Computed values

bare GaAs(110), surface As atom (bonded to H and 3 Ga; 0.4 Å below the adsorbate-free surface's top heavy atom) beside the adsorbed product of the step H2 → H* + H* (H2 dissociates at a bond to H), coverage 0.74 per nm² by r2SCAN on r2SCAN+rVV10 geometries (remark: the product may have lower forms) => Bader atomic charge q(As) in the electronic ground state -0.29 e, Bader charge on core-ionised As, counting the hole's positive charge -0.37 e